DFT results

r²SCAN run on InKCs2Cl6 (Fm-3m), lead on the indium site, 1/4 substitution finished: net μ_spin per cell = 1 μ_B, maximum atom-resolved spin moment = 0.237 μ_B
LDA run on Ag2O3 (Fdd2), palladium on the silver site, 1/12 substitution finished: net μ_spin per cell = 1 μ_B, maximum atom-resolved spin moment = 0.387 μ_B